Simulation summary

formula, symmetry, theory, remark, E_f [eV/atom]
Al4Se3S2, C2/m, MS0, doubtful: it includes the strain energy of another functional's geometry, -0.8